Calculated properties

Rb4AlIn3Bi4H4 (No. 156); PBEsol; enthalpy of mixing ΔH_mix from the P3m1 end members RbInBiH and RbAlBiH 1.023 meV per atom